DFT results

Crystal & System & Functional & Remark & Result \\
\hline
OH-terminated amorphous SiO$_2$ (4.1 OH nm⁻²) & C atom (in C2H5Al; bonded to 3 H and C) of the adsorbed product of the step O-H* + O-AlEt2* → (O)2AlEt* + C2H6 (earlier: AlEt3 monomer binds at O-H and loses Et as C2H6), adsorbate coverage of 0.69 per nm² & r2SCAN ΔSCF on r2SCAN+rVV10 geometries & its lab check passed, but had no case like this; one small patch, and a learned potential made the glass; the surface is metastable, as it has a lower form; the product may have lower forms & C 1s binding energy (referenced to the vacuum level of the adsorbate-free surface, calibrated to one measured line) 290.52 eV \\
bare Ru(0001) surface & C atom (bonded to O and 2 C, and to Ru of the surface; one of 2 alike) of intact adsorbed acetylacetone (enol), adsorbate coverage of 0.99 per nm² & RPBE ΔSCF on r2SCAN+rVV10 geometries & its lab check passed, but had no case like this & C 1s core-electron binding energy (CEBE) from E$_F$ on a scale anchored to one measured line 285.95 eV \\
amorphous HfO2 with 6.7 OH per nm² & C atom (in C3H7Cl2Si; bonded to 2 H, C and Si) of reacted Si(nPr)Cl3 (split into C3H7Cl2Si (on O) and Cl (on Hf)), coverage 0.84 per nm² & PBEsol ΔSCF on r2SCAN+rVV10 geometries & its lab check passed, but had no case like this; one small patch, and a learned potential made the glass; other products may be lower & C 1s binding energy (referenced to the vacuum level of the adsorbate-free surface, calibrated to one measured line) 288.95 eV \\